Calculated properties

compound, space group, method, remark, magnetization M [μB per atom]
CaMnP2, I-42d, DFT (PBE), -, 0.75
V3Re, Fm-3m, r2SCAN meta-GGA, the magnetic order is undecided, 0.04
Na2Br3Cl, R-3m, r2SCAN meta-GGA, -, 0.00
K2CoH7, Imm2, DFT (PBEsol), -, 0.00
MnFeSe2, Pccm, r2SCAN+rVV10, -, 0.00
LaNi2Ga2, I4/mmm, r2SCAN meta-GGA, -, 0.00
beta-sodium manganese dioxide, -, r2SCAN+rVV10, -, 0.00
VIBr2, C2/c, r2SCAN+rVV10, -, 0.50
CoSn, P6/mmm, r2SCAN meta-GGA, the magnetic order is undecided, 0.00
Li2OsF5, I422, r2SCAN meta-GGA, -, 0.00
RbHgInF6, Pmmm, r2SCAN+rVV10, -, 0.00
BaAl2, Imma, r2SCAN meta-GGA, -, 0.00
RaSrLaI7, C2/m, r2SCAN+rVV10, -, 0.00
CaRh4Be2Ge2, I4/mmm, r2SCAN meta-GGA, -, 0.00
CsInO2, R-3m, r2SCAN meta-GGA, -, 0.00
LiBO2 (lithium metaborate), R32, r2SCAN meta-GGA, -, 0.00
TaSi2N4, P63/mmc, DFT (PBE), -, 0.00
PI5Cl3, P-1, r2SCAN+D4, -, 0.00
epsilon-hafnium dihydride, -, r2SCAN meta-GGA, -, 0.00
Rb2HgF2, P4/nmm, r2SCAN meta-GGA, -, 0.00
Fe6IrGe, R-3m, r2SCAN meta-GGA, -, 2.11
TiVSi, P4/nmm, DFT (PBE), -, 0.00
Li2ZnI4 (lithium zinc iodide), I-4, r2SCANh, -, 0.00
BaMn2O3, Immm, r2SCAN+rVV10, -, 0.00